{"formula": "AgPO₃ (silver metaphosphate)", "sg": "C2/m", "xc": "LDA", "electron effective mass [m_0]": 0.43}
{"formula": "ScInN₂", "sg": "R-3m", "xc": "r2SCAN", "electron effective mass [m_0]": 0.47}
{"formula": "NaMgZnBO₃Br₂", "sg": "R3", "xc": "mBEEF", "electron effective mass [m_0]": 0.45}
{"formula": "MgGa₂SnO₆", "sg": "R3", "xc": "r²SCAN+D3(BJ)", "electron effective mass [m_0]": 0.27}
{"formula": "SrTiV₂O₈", "sg": "P-3m1", "xc": "PBEsol", "electron effective mass [m_0]": 1.03}
{"formula": "Sr₂AuN", "sg": "R-3m", "xc": "r2SCAN", "remark": "doubtful", "electron effective mass [m_0]": 0.24}
{"formula": "NaTlBa2Br6", "sg": "R3", "xc": "PBEsol", "electron effective mass [m_0]": 1.13}
{"formula": "AgBS2", "sg": "I-42d", "xc": "r2SCAN", "electron effective mass [m_0]": 0.37}
{"formula": "Hg₃Zn₂Te₅", "sg": "Imm2", "xc": "r2SCAN", "remark": "doubtful: the gap is so narrow that the bands may be inverted", "electron effective mass [m_0]": 0.03}
{"formula": "NaSbF6", "sg": "R-3", "case": "on the lattice of NaBiF6", "xc": "LDA", "electron effective mass [m_0]": 0.88}
{"formula": "MgCd3STe3", "sg": "P3m1", "xc": "GLLB-SC", "electron effective mass [m_0]": 0.13}
{"formula": "PNO₂F₆", "sg": "Cmmm", "xc": "r²SCAN+D3(BJ)", "remark": "doubtful", "electron effective mass [m_0]": 5.74}
{"formula": "GaBrI₂", "sg": "Cm", "xc": "LDA", "electron effective mass [m_0]": 0.38}
{"formula": "ZnCdI4", "sg": "P2221", "xc": "optB88-vdW", "electron effective mass [m_0]": 0.33}
{"formula": "Au2CuPS4", "sg": "I-4", "xc": "r2SCAN", "electron effective mass [m_0]": 0.14}
{"formula": "Ba₂SrO₃", "sg": "P-3m1", "xc": "mBEEF", "electron effective mass [m_0]": 0.55}
{"formula": "GaAlBSb3", "sg": "Imm2", "xc": "r2SCAN", "remark": "doubtful: the gap is so narrow that the bands may be inverted", "electron effective mass [m_0]": 0.07}
{"formula": "CaMg3P2N6", "sg": "P1", "xc": "HLE17", "electron effective mass [m_0]": 0.42}
{"formula": "CsKBr2", "sg": "R-3m", "xc": "LDA", "electron effective mass [m_0]": 0.34}
{"formula": "LiNaMoO₄", "sg": "I-4", "xc": "LDA", "electron effective mass [m_0]": 5.21}
{"formula": "Ga₄Se₇S", "sg": "P1", "xc": "MS0", "electron effective mass [m_0]": 0.26}
{"formula": "Ga₃B₂P₅", "sg": "Imm2", "xc": "r2SCAN", "remark": "doubtful", "electron effective mass [m_0]": 0.36}
{"formula": "LaInF₆", "sg": "Fm-3m", "xc": "PBEsol", "electron effective mass [m_0]": 0.83}
{"formula": "GaBAsSb", "sg": "Cc", "xc": "HSE06", "electron effective mass [m_0]": 0.25}
{"formula": "Au₂HgCl₃I", "sg": "P1", "xc": "r2SCAN", "electron effective mass [m_0]": 1.07}
{"formula": "PbBi₂SnO₆", "sg": "R3", "xc": "PBEsol", "electron effective mass [m_0]": 0.82}
{"formula": "ZrGeO₄ (zirconium germanate)", "sg": "I4₁/amd", "xc": "LAK", "electron effective mass [m_0]": 0.71}
{"formula": "Li₂ZrCl₆ (lithium zirconium chloride)", "sg": "R-3", "xc": "LDA", "remark": "doubtful", "electron effective mass [m_0]": 2.87}
{"formula": "K2TeBr4I2", "sg": "I4/m", "xc": "r2SCAN", "electron effective mass [m_0]": 0.63}
{"formula": "Zn₂GeTe₄", "sg": "I-42m", "xc": "r²SCAN+D3(BJ)-ATM", "electron effective mass [m_0]": 0.50}
{"formula": "SrNbSbO₆", "sg": "Cm", "xc": "MS1", "remark": "doubtful", "electron effective mass [m_0]": 0.73}
{"formula": "Ta₂SbAsO₁₀", "sg": "P-4", "xc": "r²SCAN+D3(BJ)-ATM", "electron effective mass [m_0]": 0.57}